Calculated properties

Task: estimate the r2SCAN+U, an upper bound result for MoO3 (Pc, monoclinic).
Answer: ferroelectric double-well depth -4.6 meV/atom and polarisation reversal barrier 8.2 meV/atom